{"compound": "α-cristobalite SiO2(101) with 4.9 NH2 per 100 Å²", "system": "etch step (*O)3Si(NH2) + HF(g) + H2O(g) → (*O)3SiF + H2O(g) + NH3(g) (HF replacing NH2, with H2O as the proton's relay), 1.63 nm² cell", "method": "HSE06-D3(BJ)//r2SCAN+rVV10 with a CCSD(T) cluster correction", "remark": "not checked against measurements; the surface is metastable, as it has a lower form", "energy change on co-adsorbing the two unreacted molecules (negative means bound) [eV]": -1.15, "energy of reaction for infinitely separated reactants and products [eV]": -0.69, "ΔE_rxn from isolated reactants to adsorbed products (before desorption) [eV]": -1.51, "combined desorption energy of the two volatile products [eV]": 0.82}
{"compound": "NH2/NH-terminated β-Si3N4(0001) (6.0 and 6.0 nm⁻², respectively)", "system": "reaction N-GaEt2* + NH3 + NH3 → N-GaEt(NH2)* + C2H6 + NH3 (co-reactant's ligand exchange; following N-H* + GaEt3 → N-GaEt2* + C2H6; the grafted Ga is bonded to one N and one NH2 of the surface), 1.50 nm² cell", "method": "rev-vdW-DF2//r2SCAN+rVV10", "remark": "not checked against measurements", "energy of co-adsorbing both molecules before reaction, negative if bound [eV]": -0.77, "E(separated products) − E(separated reactants) at the best site found [eV]": -0.78, "E(adsorbed products before desorption) − E(separated reactants) [eV]": -0.91}